DFT results

Formula; Space group; System; Theory; Remark; Result
MgZn₅SeTe₅; P3m1; Au replacing Mg (Au_{Mg}), 1 of 4 replaced; r2SCAN+D3(BJ); doubtful; "net spin moment of the cell 0.333 μB; largest spin moment on one atom 0.066 μB"
Ag₃Al; C2/c; (0 0 1) face, 11.7 Å slab; PBEsol; -; density of states within about 0.2 eV of the Fermi level 0.304 states/eV per atom
TaNi; P4/nmm; vanadium replacing Ta, 1 of 16 replaced; MACE-MPA-0 (machine-learned potential); -; substitution energy 0.5 eV
In2Al2PSb3; P1; Sn substituting for Sb (site 2 of 3), 1 in 12; r2SCAN+SOC; doubtful: it includes the strain energy of another functional's geometry; substitution energy 1.1 eV
V2RhGa; I4/mmm; (100) surface, 8.2 Å film; HSEsol; doubtful: it includes the strain energy of another functional's geometry; surface energy 2.7 J/m2
Zr₂S₃Se; C2/m; isolated sheet, N = 2 layers; LDA; -; electron affinity 5.6 eV
AgSe2NbO7; Cmcm; Ga substituting for Se, 1 in 8; rVV10; -; substitution energy -1.1 eV
HgZn₂SSe₂; P3m1; neutral Hg antisite on the Zn site (Hg_{Zn}) (next to 3 S and 1 Se), 24 atoms per supercell; PBEsol; -; theoretical gap between filled and empty levels 0.000 eV
Ti₆CoNi₂Pd₃; Cmmm; -; optB86b-vdW; -; density of states within about 0.4 eV of the Fermi level 1.252 states/eV per atom
TaNb2MoW2; C2/m; -; PET-MAD-S 1.6 (machine-learned potential); -; volume 17 Å³/atom
Hf2Ti2BiSb; I4mm; -; PBEsol; -; formation energy -0.4 eV/atom
MoRh3Al2; P4/mmm; Cu substituting for Rh (13-fold site), 1 in 12; MS0; doubtful: it includes the strain energy of another functional's geometry; substitution energy 1.6 eV